Calculated properties

Calculations on the (110) surface of CaHF in F-43m (11.5 Å film) with PBE+D3(BJ) yield an ionisation energy of 4.98 eV.